Compound  Space group  System  Functional  Remark  Result
HfW2Se8  P-3m1  -  HSEsol  -  calculated minimum direct energy gap 0.859 eV; harmonic mean of the directional hole effective masses 0.477 mₑ
PtSnSe3  C2/m  -  DFT (LDA)  doubtful: it includes the strain energy of another functional's geometry  heat of formation -0.25 eV/atom
Mg3MoN4  C2/m  -  DFT-HSE06  -  calculated minimum direct energy gap 3.407 eV
In5BP2As4  P4mm  -  MACE-MPA-0 (machine-learned potential)  -  atomic volume 22.3 Å3/atom
MgCdHg2Se4  P-1  -  DFT-HSE06  -  calculated Eg 2.06 eV
CTe2  Pa-3  -  DFT (LDA)  doubtful: it includes the strain energy of another functional's geometry  ΔE (vs. Ibam phase) 196.6 meV atom⁻¹
CuFeBr2I2  P1  +2% biaxial strain in the (010) plane  DFT-PBEsol  -  magnetization M 0.00 Bohr magnetons per atom
ZnCd4S4Se  P1  -1% uniaxial strain along [010]  DFT-PBEsol  -  energy relative to the unstrained structure 0.490 meV atom⁻¹; uniaxial stress σ (positive in tension) -0.546 GPa